Calculated properties

Q: What does PET-OMat-S (machine-learned potential) give for Sc2Al2Sn (P4/mbm)?
A: The K0 is 71 GPa.

Q: What does PBEsol give for W5Mo (Cmmm)?
A: The cell volume per atom is 16 A^3/atom.